Computed values

trigonal La3Sb2S [P-3m1] by r2SCAN+rVV10 → density ρ 6.07 g/cm^3, E_hull (compound itself excluded from the hull) 32 meV per atom, cohesive energy 5.34 eV per atom, total DOS at the Fermi energy 0.35 per eV per atom
rhombohedral Si3O6I [R-3m] by r2SCAN+rVV10 → density ρ 3.01 g/cm^3, E_hull (compound itself excluded from the hull) 31 meV per atom, cohesive energy 6.02 eV per atom
tetragonal SnMgRb2Te4 [I-42m] by r2SCAN+rVV10 → density ρ 4.79 g/cm^3, E_hull (compound itself excluded from the hull) -31 meV per atom, cohesive energy 3.05 eV per atom
hexagonal FeY6Sb2 [P-62m] by r2SCAN → density ρ 5.58 g/cm^3, E_hull (compound itself excluded from the hull) 20 meV per atom, cohesive energy 4.47 eV per atom, total DOS at the Fermi energy 0.63 per eV per atom
monoclinic Al4GeSiTe2 [Cm] by r2SCAN+rVV10 → density ρ 3.70 g/cm^3, cohesive energy 3.82 eV per atom
tetragonal Ag2Mg5Sb4 [P-42m] by r2SCAN → density ρ 4.71 g/cm^3, E_hull (compound itself excluded from the hull) 53 meV per atom, cohesive energy 2.56 eV per atom
cubic CdMg [Pm-3m] by r2SCAN → density ρ 5.42 g/cm^3, E_hull (compound itself excluded from the hull) 18 meV per atom, cohesive energy 1.48 eV per atom, total DOS at the Fermi energy 0.31 per eV per atom
tetragonal Ag5Pt2H4 [I4/mmm] by r2SCAN+D4 → density ρ 11.22 g/cm^3, E_hull (compound itself excluded from the hull) 132 meV per atom, total DOS at the Fermi energy 0.19 per eV per atom